Simulation summary

K3Li2HgF9 (space group P-3m1) by DFT-r2SCAN → electron density of states mass 3.3 m_e, effective density of conduction states at 300 K 1.5e+20 per cm³, distance to the next conduction band of its spin 0.10 eV, hole mass 5.6 m_e, hole density of states mass 9.6 m_e, effective density of valence states at 300 K 7.5e+20 per cm³
K₂Zr₇Cl₁₈ (space group P1̄) by r²SCAN+rVV10 → electron density of states mass 4.5 m_e, effective density of conduction states at 300 K 2.4e+20 per cm³, distance to the next conduction band of its spin 0.07 eV, hole density of states mass 17 m_e, effective density of valence states at 300 K 1.8e+21 per cm³, distance to the next valence band of its spin 0.00 eV
LaAl3Br12 (space group P3121) by r²SCAN+rVV10 → electron density of states mass 40 m_e, effective density of conduction states at 300 K 6.3e+21 per cm³, distance to the next conduction band 0.00 eV, hole density of states mass 15 m_e, effective density of valence states at 300 K 1.5e+21 per cm³, distance to the next valence band 0.00 eV
Cs₃Bi₂NpS₆ (space group C2/m) by r²SCAN+rVV10 → electron density of states mass 1.0 m_e, effective density of conduction states at 300 K 2.5e+19 per cm³, distance to the next conduction band of its spin 0.42 eV, hole density of states mass 17 m_e, effective density of valence states at 300 K 1.7e+21 per cm³, distance to the next valence band of its spin 0.12 eV
RbTlUO₄ (space group I4mm) by DFT-r2SCAN → electron density of states mass 37 m_e, effective density of conduction states at 300 K 5.6e+21 per cm³, distance to the next conduction band 0.07 eV, hole mass 2.7 m_e, hole density of states mass 3.2 m_e, effective density of valence states at 300 K 1.4e+20 per cm³
Ba₄CaCu₂V₄F₂₈ (space group C2) by r²SCAN+U → electron density of states mass 16 m_e, effective density of conduction states at 300 K 1.6e+21 per cm³, distance to the next conduction band of its spin 0.03 eV, distance to the conduction bottom of the other spin 0.74 eV, hole density of states mass 20 m_e, effective density of valence states at 300 K 2.3e+21 per cm³
FrIn3Cl8 (space group P-3m1) by r²SCAN+rVV10 → electron density of states mass 0.53 m_e, effective density of conduction states at 300 K 9.8e+18 per cm³, distance to the next conduction band 1.11 eV, hole mass 5.7 m_e, hole density of states mass 7.2 m_e, effective density of valence states at 300 K 4.8e+20 per cm³
Rb₂Bi₂USe₆ (space group C2/m) by r²SCAN+rVV10 → electron density of states mass 13 m_e, effective density of conduction states at 300 K 1.1e+21 per cm³, distance to the next conduction band of its spin 0.00 eV, hole mass 18 m_e, hole density of states mass 8.9 m_e, effective density of valence states at 300 K 6.6e+20 per cm³
Rb3Hg2F7 (space group I4/mmm) by DFT-r2SCAN → electron density of states mass 0.55 m_e, effective density of conduction states at 300 K 1e+19 per cm³, distance to the next conduction band 1.24 eV, hole mass 1.5 m_e, hole density of states mass 6.0 m_e, effective density of valence states at 300 K 3.7e+20 per cm³
NaBi₂PaS₆ (space group R3) by r²SCAN+rVV10 → electron density of states mass 19 m_e, effective density of conduction states at 300 K 2.1e+21 per cm³, distance to the next conduction band 0.07 eV, hole mass 0.81 m_e, hole density of states mass 0.79 m_e, effective density of valence states at 300 K 1.8e+19 per cm³
Cs₂AgVSe₄ (space group Fddd) by r²SCAN+rVV10 → electron density of states mass 6.9 m_e, effective density of conduction states at 300 K 4.5e+20 per cm³, distance to the next conduction band 0.00 eV, hole mass 1.5 m_e, hole density of states mass 3.3 m_e, effective density of valence states at 300 K 1.5e+20 per cm³
Sr₂ScMoO₆ (space group P2₁/c) by r²SCAN+U → electron density of states mass 1.2 m_e, effective density of conduction states at 300 K 3.3e+19 per cm³, distance to the next conduction band of its spin 0.00 eV, distance to the conduction bottom of the other spin 0.53 eV, hole mass 3.5 m_e, hole density of states mass 4.5 m_e
InAtBr (space group Cm) by r²SCAN+rVV10 → electron density of states mass 1.5 m_e, effective density of conduction states at 300 K 4.6e+19 per cm³, distance to the next conduction band 1.04 eV, hole mass 1.5 m_e, hole density of states mass 2.3 m_e, effective density of valence states at 300 K 8.5e+19 per cm³
BaCe₂CoN₄ (space group Cmcm) by DFT-r2SCAN → electron density of states mass 11 m_e, effective density of conduction states at 300 K 9.6e+20 per cm³, distance to the next conduction band of its spin 0.00 eV, hole mass 4.1 m_e, hole density of states mass 8.6 m_e, effective density of valence states at 300 K 6.3e+20 per cm³
RbCuMnBr6 (space group C2) by r²SCAN+U+rVV10 → electron density of states mass 6.9 m_e, effective density of conduction states at 300 K 4.6e+20 per cm³, distance to the next conduction band of its spin 0.42 eV, hole mass 14 m_e, hole density of states mass 10 m_e, effective density of valence states at 300 K 8.5e+20 per cm³
TlTm₂CuS₄ (space group Cmcm) by DFT-r2SCAN → electron density of states mass 1.0 m_e, effective density of conduction states at 300 K 2.5e+19 per cm³, distance to the next conduction band 0.00 eV, hole mass 0.86 m_e, hole density of states mass 0.98 m_e, effective density of valence states at 300 K 2.4e+19 per cm³